Computed values

Rh3Te8 (space group P21/c)
functional: r2SCAN
modulus of rigidity: 44 GPa
elastic modulus (E): 108 GPa